{"formula": "4H-silicon carbide", "sg": "#186", "case": "C vacancy paired with substitutional P on the Si site, hk configuration, Si(h) and C(k) sites, total magnetic moment 1 μ_B for q = 0 and 0 μ_B for q = -1", "xc": "DD-r²SCAN", "remark": "such values missed their lab check", "emission FWHM at 0 K for hole capture in charge state -1 [eV]": 0.36}